DFT results

Q: What does HSE06 give for NaLi2Rh3O6 [C2/m] (remark: doubtful: it includes the strain energy of another functional's geometry)?
A: The energy relative to the composition-weighted average of NaRhO2 and LiRhO2 in their R-3m forms is 16.46 meV/atom.